DFT results

## WMo2Ni (R-3m)
PET-OMat-S (machine-learned potential) results
formation energy per atom: 0.33 eV per atom

## CrCo2Ge (P4/mmm)
MS-B86bl results
remark: doubtful: it includes the strain energy of another functional's geometry
formation energy per atom: -0.15 eV per atom

## tetragonal Pt$_4$In$_3$Ga (No. 139)
DFT (r2SCAN) results
formation energy per atom: -0.45 eV per atom

## orthorhombic CdZn$_3$Se$_2$Te$_2$ (No. 25)
PET-OMat-S+D3(BJ) (machine-learned potential) results
formation energy per atom: -0.48 eV per atom

## rhombohedral BaAl$_2$SnO$_6$ (No. 148)
DFT (PBEsol) results
formation energy per atom: -2.69 eV per atom

## Fe2PtMnNi4 (P4/mmm)
hybrid DFT (HSE06) results
remark: doubtful: it includes the strain energy of another functional's geometry
formation energy per atom: -0.20 eV per atom

## Co4Pt5Cd (P4/mmm)
PET-OMat-S (machine-learned potential) results
formation energy per atom: -0.10 eV per atom

## rhombohedral ZrSe$_2$ (No. 166)
SCAN+rVV10 results
formation energy per atom: -1.52 eV per atom

## hexagonal Pt$_2$MoS$_4$Se$_2$ (No. 187)
r2SCAN+rVV10 results
formation energy per atom: -0.15 eV per atom

## hexagonal Mg$_4$Pd$_2$GaAl (No. 174)
DFT (LDA) results
remark: doubtful: it includes the strain energy of another functional's geometry
formation energy per atom: -0.51 eV per atom

## orthorhombic MgAgHg$_2$Te$_4$ (No. 40)
DFT (r2SCAN) results
formation energy per atom: -0.32 eV per atom

## Ca2Pd3As (R-3m)
hybrid DFT (HSE06) results
remark: doubtful: it includes the strain energy of another functional's geometry
formation energy per atom: -0.89 eV per atom

## orthorhombic FeNi$_3$Ag (No. 63)
hybrid DFT (HSE06) results
remark: doubtful: it includes the strain energy of another functional's geometry
formation energy per atom: 0.10 eV per atom

## rhombohedral BaGa$_2$GeO$_6$ (No. 146), ordered R3 structure with 33% unlike-atom pairs
TM results
remark: doubtful: it includes the strain energy of another functional's geometry
formation energy per atom: -2.09 eV per atom

## trigonal PtSbSe (No. 156)
MS-PBEl results
formation energy per atom: -0.34 eV per atom

## tetragonal TiWN (No. 129)
RPA@PBEsol results
remark: doubtful: it includes the strain energy of another functional's geometry
formation energy per atom: -0.98 eV per atom

## trigonal Au$_5$Cu$_4$Bi (No. 156)
DFT (PBEsol) results
formation energy per atom: 0.06 eV per atom

## orthorhombic Ta$_3$VIr$_2$ (No. 42)
PET-OMat-S (machine-learned potential) results
formation energy per atom: -0.33 eV per atom

## tetragonal CdHgTiSe$_4$ (No. 82)
DFT (LDA) results
formation energy per atom: -0.55 eV per atom

## orthorhombic LaFeSe$_3$ (No. 62)
DFT (r2SCAN) results
remark: doubtful: it includes the strain energy of another functional's geometry
formation energy per atom: -1.24 eV per atom

## tetragonal Ag$_2$ZnO$_4$ (No. 88)
DFT (r2SCAN) results
remark: doubtful
formation energy per atom: -0.49 eV per atom

## trigonal W$_3$S$_5$Se (No. 156)
r2SCAN+D3(BJ) results
formation energy per atom: -0.91 eV per atom

## rhombohedral TaSeS (No. 160), ordered R3m structure with 15% unlike-atom pairs
mBEEF results
remark: doubtful: it includes the strain energy of another functional's geometry
formation energy per atom: -0.87 eV per atom

## triclinic Cu$_4$ZnGe (No. 2)
DFT (r2SCAN) results
formation energy per atom: 0.02 eV per atom

## orthorhombic Mg$_2$YIn$_3$ (No. 65)
MACE-MPA-0 (machine-learned potential) results
formation energy per atom: -0.29 eV per atom

## Ag2O (P42/mnm)
MACE-MPA-0 (machine-learned potential) results
formation energy per atom: -0.04 eV per atom
lab value: Ag2O (cubic, Pn-3m): formation enthalpy -31 kJ/mol (298 K)

## tetragonal VPt$_2$Ge (No. 139)
DFT (r2SCAN) results
remark: not the ground state; doubtful: it includes the strain energy of another functional's geometry
formation energy per atom: -0.39 eV per atom

## tetragonal Ag$_4$TeF$_2$ (No. 139)
SevenNet-l3i5+D3(BJ) (machine-learned potential) results
formation energy per atom: -0.32 eV per atom

## Ru3NiAl6 (Amm2)
DFT (r2SCAN) results
remark: doubtful: it includes the strain energy of another functional's geometry
formation energy per atom: -0.69 eV per atom

## rhombohedral K$_5$H$_4$Br (No. 166)
DFT (PBEsol) results
formation energy per atom: -0.53 eV per atom

## MnZn2 (Pmn21)
SevenNet-l3i5 (machine-learned potential) results
formation energy per atom: 0.01 eV per atom

## monoclinic Pt$_2$Pd$_2$GeSi$_3$ (No. 6)
DFT (LDA) results
formation energy per atom: -0.64 eV per atom